DFT results

Task: estimate the DFT (PBEsol) result for orthorhombic GeSc₂S₄ (Cmme) (remark: doubtful: it relaxed to a cell whose proportions differ from the given one's by over 8%).
Answer: harmonic mean of the directional hole effective masses 0.298 m_e and ΔE vs. I4̄m2 order 5.607 meV atom⁻¹